Within MACE-MPA-0 (machine-learned potential), ordered Si₀.₅Ge₀.₅O₂ (C222₁, no. 20) is found to have a bulk modulus K of 17 GPa. Al₅CuO₈ (Pmna, no. 53) was studied in DFT-PBEsol, where its bulk modulus K equals 214 GPa. Nb₂Ta₂C₃ (R3m, no. 160) was studied in PET-OMAD-S (machine-learned potential), where its bulk modulus K equals 248 GPa. Within MACE-MPA-0 (machine-learned potential), SnZrGe₂O₈ (P1̄, no. 2) is found to have a bulk modulus K of 211 GPa. Within PET-MAD-S 1.6 (machine-learned potential), zinc blende Sn₀.₅Ge₀.₅ is found to have a bulk modulus K of 49 GPa. GaAl4AsSb4 (P1) was studied in DFT-PBE (remark: doubtful: it relaxed to a cell whose proportions differ from the given one's by over 8%), where its bulk modulus K equals 51 GPa. Within DFT-PBEsol, BiNbLi₂O₆ (R3̄, no. 148) is found to have a bulk modulus K of 128 GPa. Within DFT-r2SCAN, Zr₂CN (P4/mmm, no. 123) is found to have a bulk modulus K of 248 GPa. In₃ScO₆ (R3, no. 146) was studied in MACE-MPA-0+D3(BJ) (machine-learned potential), where its bulk modulus K equals 163 GPa. TiGeSi2O8 (C2) was studied in DFT-PBEsol, where its bulk modulus K equals 9 GPa. Within PET-OMAD-S (machine-learned potential), ordered Hf₀.₅Ti₀.₅N (P4/nmm, no. 129) is found to have a bulk modulus K of 247 GPa. In2Sb2SeTe5 (Cm) was studied in PET-OMat-S (machine-learned potential), where its bulk modulus K equals 12 GPa. AlGaInP₃ (P3m1, no. 156) was studied in MACE-MPA-0 (machine-learned potential), where its bulk modulus K equals 81 GPa. Within MACE-MPA-0 (machine-learned potential), Mo₂TaN₃ (R32, no. 155) is found to have a bulk modulus K of 402 GPa. luzonite-type In₀.₂₅Ga₀.₇₅N was studied in SevenNet-l3i5+D3(BJ) (machine-learned potential), where its bulk modulus K equals 165 GPa. Sn₆AuCuZr₁₀ (P3̄1m, no. 162) was studied in PET-OMat-S (machine-learned potential), where its bulk modulus K equals 107 GPa. NbTiGe₂ (Cmmm, no. 65) was studied in PET-OMAD-S (machine-learned potential), where its bulk modulus K equals 136 GPa. Within optB88-vdW, TiPtSe4 (P-3m1) is found to have a bulk modulus K of 41 GPa. Within PET-OMAD-S (machine-learned potential), RbCsTeBr₆ (F4̄3m, no. 216) is found to have a bulk modulus K of 12 GPa. Within PET-OMAD-S (machine-learned potential), ordered Hf₀.₅Ti₀.₅S₂ (Pc, no. 7) is found to have a bulk modulus K of 78 GPa. Within GFN1-xTB (tight binding), B4N2AsP (P1) is found to have a bulk modulus K of 184 GPa. Pb₂Sn₂SiGe₅ (C2, no. 5) was studied in MACE-MPA-0 (machine-learned potential), where its bulk modulus K equals 40 GPa. Sn₂CuAu (Pnnm, no. 58) was studied in DFT-PBE, where its bulk modulus K equals 75 GPa. Within MACE-MPA-0 (machine-learned potential), Zn₆Eu₃As₅P (P31m, no. 157) is found to have a bulk modulus K of 61 GPa.